DFT results

5-layer stack of WS2 in AbA BcB CaC AbA BaB stacking, registry given bottom first, anions in caps by rev-vdW-DF2 with spin-orbit coupling (remark: not checked against measurements) → mean electrostatic potential at layer 2's atoms minus layer 1's (from the bottom) -51.7 mV, mean electrostatic potential at layer 3's atoms minus layer 2's (from the bottom) -60.7 mV, mean electrostatic potential at layer 4's atoms minus layer 3's (from the bottom) -61.0 mV, mean electrostatic potential at layer 5's atoms minus layer 4's (from the bottom) -9.1 mV